Crystal & Symmetry & Method & Remark & Formation energy per atom [eV atom⁻¹] \\
\hline
tetragonal Cs$_{2}$CuAuCl$_{2}$Br$_{4}$ & I4/mmm & r²SCAN & - & -1.26 \\
cubic BaHfPb$_{2}$O$_{6}$ & F-43m & GAM & - & -1.83 \\
monoclinic ordered Sn$_{2.5}$Si$_{0.5}$C$_{2}$ & Cm & GGA-PBEsol & - & 0.69 \\
CaPbGe2O6 & Fm-3m & RPA@r²SCAN & - & -1.98 \\
thortveitite-type Sc$_{2}$Ge$_{2}$O$_{7}$ & C2/m & LDA & - & -2.84 \\
trigonal CaScAu$_{2}$Ge$_{2}$ & P-3m1 & AM05 & doubtful: it includes the strain energy of another functional's geometry & -0.71 \\
orthorhombic Zr$_{3}$AlTe & Cmcm & OFR2 & doubtful: it includes the strain energy of another functional's geometry & -0.43 \\
HfTaV2Ge2 & P4mm & PET-OMAD-S (machine-learned potential) & - & -0.56 \\